[r2SCAN+rVV10 with HSE06 band edges] tetragonal InGaP2(112) [zincblende (110)] with a tetragonal HgCdTe2(100) [zincblende (110)] overlayer: valence band discontinuity ΔEv (positive if higher in HgCdTe2) = 0.276 eV, conduction band discontinuity ΔEc (positive if higher in HgCdTe2) = -1.07 eV
[r2SCAN+rVV10 with HSE06 band edges] hexagonal CaIn2P2(0001) with a cubic SrF2(111) overlayer: valence band discontinuity ΔEv (positive if higher in SrF2) = -5.41 eV, conduction band discontinuity ΔEc (positive if higher in SrF2) = 2.52 eV
[r2SCAN+rVV10 with HSE06 band edges] tetragonal MgF2(100) with a tetragonal PrOI(001) overlayer (remark: 4f levels left out): valence band discontinuity ΔEv (positive if higher in PrOI) = 4.89 eV, conduction band discontinuity ΔEc (positive if higher in PrOI) = -0.417 eV
[r2SCAN+rVV10 with HSE06 band edges] trigonal MgAl2C2(0001) with a rock-salt LiF(100) overlayer: valence band discontinuity ΔEv (positive if higher in LiF) = -6.70 eV, conduction band discontinuity ΔEc (positive if higher in LiF) = 2.62 eV